Computed values

According to hybrid DFT (HSE06), a N atom occupying an O lattice site in rock salt magnesium oxide (total magnetization (μB): 2 for q = +1, 1 for q = 0) (remark: such energies were too low in their lab check) has a vertical emission energy if radiative (electron capture at charge +1) of 4.24 eV, a vertical photoionization energy (electron release from charge 0) of 6.53 eV and a vertical photoionization energy (hole release from charge +1) of 2.30 eV. At the harmonic transition-state theory on optB88-vdW//rev-vdW-DF2 level, the reaction H2O* + I* → HI* + OH* on Si-terminated HfSi(210) (axes b < c < a) (remark: the same calculation in rev-vdW-DF2 missed its lab check on barriers) shows a log10 of the backward rate constant in s⁻¹ (300 °C, per site at unit coverages) of 10.4.